Simulation summary

Pu<sub>3</sub>Sn (space group P4mm, no. 99) by rev-vdW-DF2 → electronic DOS in a window of about ±0.4 eV centered on the Fermi energy 3.225 states/eV per atom, maximum local spin moment 5.160 Bohr magnetons
AuNiPd<sub>6</sub> (space group P4/mmm, no. 123), spins ferromagnetic by mBEEF → electronic DOS in a window of about ±0.4 eV centered on the Fermi energy 0.977 states/eV per atom, DOS spin polarization near E<sub>F</sub> -40.43 %, maximum local spin moment 1.146 Bohr magnetons
Al<sub>10</sub>CuNi<sub>8</sub>Rh (space group I4/mmm, no. 139), +1.5% biaxial strain in the (001) plane by DFT (PBEsol) → electronic DOS in a window of about ±0.4 eV centered on the Fermi energy 0.422 states/eV per atom, energy relative to the unstrained structure 2.885 meV per atom, mean in-plane stress (negative in compression) 2.336 GPa
HfS<sub>2</sub>Te<sub>2</sub>W (space group P-3m1, no. 164) by BEEF-vdW → electronic DOS in a window of about ±0.4 eV centered on the Fermi energy 0.472 states/eV per atom
Fe<sub>2</sub>Ir<sub>7</sub>Ni<sub>2</sub>Os (space group Cmm2, no. 35) by DFT-LDA → electronic DOS in a window of about ±0.4 eV centered on the Fermi energy 1.133 states/eV per atom, DOS spin polarization near E<sub>F</sub> 0.71 %, maximum local spin moment 2.322 Bohr magnetons
Zr4HfAlN6 (space group C2/m), -1% biaxial strain in the (001) plane by r2SCAN+SOC → electronic DOS in a window of about ±0.4 eV centered on the Fermi energy 0.255 states/eV per atom
AlCu<sub>3</sub>GaHf<sub>2</sub>Ni (space group P3m1, no. 156), at 5 GPa by DFT (r2SCAN) → electronic DOS in a window of about ±0.4 eV centered on the Fermi energy 0.386 states/eV per atom
Ag<sub>8</sub>BiCa<sub>2</sub>Sb (space group P-4m2, no. 115), +2.25% shear strain between [100] and [001] by HISS → electronic DOS in a window of about ±0.4 eV centered on the Fermi energy 0.305 states/eV per atom
AlInRh<sub>2</sub> (space group P-3m1, no. 164) by DFT (PBEsol) → electronic DOS in a window of about ±0.4 eV centered on the Fermi energy 0.417 states/eV per atom
AsGaNSb (space group Pmm2, no. 25) by DFT-LDA (remark: doubtful) → electronic DOS in a window of about ±0.4 eV centered on the Fermi energy 0.314 states/eV per atom
AsNiV (space group Pnma, no. 62) by DFT (r2SCAN) → electronic DOS in a window of about ±0.4 eV centered on the Fermi energy 0.657 states/eV per atom
Ru4CoPtAl6 (space group P4/mmm), +1% biaxial strain in the (001) plane, other dimensions held by DFT (PBEsol) → electronic DOS in a window of about ±0.4 eV centered on the Fermi energy 0.630 states/eV per atom, energy relative to the unstrained structure 3.629 meV per atom, mean in-plane stress (negative in compression) 4.550 GPa
MnS<sub>4</sub>Sn (space group P2/m, no. 10), spins alternating (100) planes by rev-vdW-DF2 → electronic DOS in a window of about ±0.4 eV centered on the Fermi energy 0.275 states/eV per atom, maximum local spin moment 2.764 Bohr magnetons, ΔE vs. FM start -5.06 meV per Mn atom
C<sub>8</sub>H<sub>6</sub>N<sub>2</sub>O<sub>2</sub>Te<sub>4</sub> (space group P-1, no. 2), at 8 GPa by DFT-LDA → electronic DOS in a window of about ±0.4 eV centered on the Fermi energy 0.050 states/eV per atom
Ag<sub>3</sub>Cu<sub>4</sub>Hf<sub>4</sub>Pd (space group Amm2, no. 38) by DFT (r2SCAN) → electronic DOS in a window of about ±0.4 eV centered on the Fermi energy 0.419 states/eV per atom, relative energy vs. I4mm ordering -1.396 meV per atom
NbSe<sub>3</sub>TeZr (space group Pm, no. 6), -1.5% biaxial strain in the (001) plane by rVV10 → electronic DOS in a window of about ±0.4 eV centered on the Fermi energy 0.528 states/eV per atom, energy relative to the unstrained structure 4.361 meV per atom, mean in-plane stress (negative in compression) -1.911 GPa